Within r2SCAN on r2SCAN+rVV10 geometries, a surface Ir atom (bonded to 9 Ir, and to N of the adsorbate; 0.3 Å above the adsorbate-free surface's top heavy atom) beside reacted NF3 (split into FN (on Ir) and 2 × F (on Ir)) on clean Ir(111) (adsorption density 0.98 nm⁻²) (remark: other products may be lower) is found to have an Ir Bader charge (ground state) of 0.31 e and a final-state partial charge on Ir from Bader analysis, including the charge of the core hole of 0.14 e.